DFT results

ωB97M-V/SMD//B3LYP-D4 run on intermediate in the aqueous cleavage of the Si-C bond of Si(OH)3-CH2OH (a cluster model of a low-k film, as made or after a plasma) by F⁻, 3 further explicit waters, etchant at 1 mol/L, associative path; at this point: adduct finished: WBI of the Si–C bond to the leaving group = 0.71, intrinsic atomic orbital (IAO) charge on the Si center = 1.81 e, IAO charge on the leaving C = -0.48 e, WBI(Si–F, new bond) = 0.44